Simulation summary

Task: estimate the r2SCAN result for tetragonal Ti4ZrC5 (I4/m).
Answer: formation energy -0.93 eV atom⁻¹

Q: What does r2SCAN give for ScTa2S4 (Imm2)?
A: The formation energy is -1.48 eV atom⁻¹.

Task: estimate the r2SCAN0 result for Ca7Mg24ZnO32 (Fmmm).
Answer: formation energy -2.92 eV atom⁻¹

Q: What does r2SCAN+rVV10 give for monoclinic MoTaTi (C2/m)?
A: The formation energy is -0.12 eV atom⁻¹.

Task: estimate the r2SCAN result for santarosaite (CuB2O4).
Answer: formation energy -2.09 eV atom⁻¹

Q: What does r2SCANh give for rhombohedral In31SbO48 (R3)?
A: The formation energy is -1.80 eV atom⁻¹.

Q: What does r2SCAN+rVV10 give for triclinic FeKAs2O7 (P-1)?
A: The formation energy is -1.63 eV atom⁻¹.

Task: estimate the r2SCAN result for cubic ZnMgK2F6 (Fm-3m).
Answer: formation energy -3.21 eV atom⁻¹

Q: What does r2SCAN give for cubic Zn2Fe6C (Fm-3m)?
A: The formation energy is 0.07 eV atom⁻¹.

Task: estimate the r2SCAN+D4 result for orthorhombic ZrSe5 (Cmcm).
Answer: formation energy -0.79 eV atom⁻¹

Q: What does r2SCAN give for NaZnAs (P4/nmm)?
A: The formation energy is -0.54 eV atom⁻¹.

Task: estimate the HSE06+D3 result for rhombohedral TaTe7S16 (R-3m).
Answer: formation energy 0.00 eV atom⁻¹

Q: What does r2SCAN give for tetragonal AlPd2Mg (P4/mmm)?
A: The formation energy is -0.84 eV atom⁻¹.

Task: estimate the PBE0 result for NaIn7Si4F24 (P-43m).
Answer: formation energy -2.71 eV atom⁻¹

Task: estimate the r2SCANh result for Zn8Sn15GeO40 (Cm).
Answer: formation energy -1.72 eV atom⁻¹

Q: What does r2SCAN+U give for tetragonal CuLiF4 (I4/mcm)?
A: The formation energy is -2.05 eV atom⁻¹.